First-principles data

1. La4Ni3Pb4 in No. 146, neutral antisite nickel on the lanthanum sublattice (7-fold site), 33-atom cell, from the pure elements: PBEsol formation energy E_f 0.81 eV
2. ordered Mg0.25Cd0.5Zn0.25O in No. 10, neutral zinc vacancy, 32-atom cell, from the pure elements: PET-MAD-S 1.6 (machine-learned potential) formation energy E_f 5.45 eV
3. V2Pt9Zn in No. 123, neutral zinc vacancy, 48-atom cell, from the pure elements: MACE-MPA-0 (machine-learned potential) formation energy E_f 1.85 eV
4. Sc4RuAg3 in No. 123, neutral silver vacancy (next to 5 Ag, 1 Ru and 8 Sc), 32-atom cell, from the pure elements: SevenNet-0 (machine-learned potential) formation energy E_f 1.06 eV